DFT results

Crystal  Symmetry  Method  Result
TiNbSi4  F222  DFT-PBEsol  longest distance from Nb to its first shell of neighbours 2.791 Å
L12 NiPt3  -  DFT (LDA)  volume 14 Å³/atom